DFT results

Formula & Symmetry & System & Theory & Lowest Γ-point phonon frequency excluding acoustic modes (imaginary reported as negative) [cm⁻¹] \\
\hline
MgCdSTe & R3m & +0.5% biaxial strain in the (11-20) plane & PBE & 53.31 \\
sylvanite (AuAgTe$_4$) & - & under uniaxial strain of +1.5% in the [010] direction & PBEsol & 46.95 \\
orthorhombic Sc$_2$AlN$_3$ (scandium aluminum nitride) & Immm & +1.5% equibiaxial strain in (001) & r²SCAN & -142.6 \\
trigonal ordered GaTe$_{0.25}$Se$_{0.5}$S$_{0.25}$ & P3m1 & - & SevenNet-l3i5+D3(BJ) (machine-learned potential) & 14.54 \\